{"formula": "Co substituting for Al at the Σ3 (112)[1-10] symmetric tilt grain boundary in CsCl-type NiAl", "case": "1.24 solute atoms per nm²", "xc": "DFT (r2SCAN)", "remark": "not checked against measurements", "segregation energy from the same sort of site in bulk NiAl (negative if bound) (most stable site) [eV]": -0.29}